Computed values

Within HSE06, Pb3CdSSe3 [Imm2] is found to have a calculated lowest direct band-gap energy E$_{dir}$ of 1.583 eV.

YNiRh [P-6m2] (on the lattice of YNiCu) was studied in HISS, where its density of states within about 0.2 eV of the Fermi energy equals 0.117 states/eV per atom and its largest on-site spin moment equals 0.090 μB.

Ba$_2$Au$_3$Ge [Pmm2, No. 25] was studied in HSE06, where its lowest zone-center optical phonon frequency (negative if imaginary) equals 46.59 cm-1.

Within OFR2, Rb$_3$Na$_3$As$_2$ [R-3m, No. 166] (remark: doubtful) is found to have a directional harmonic mean hole mass ⟨1/m$_h$*⟩⁻¹ of 1.884 m₀.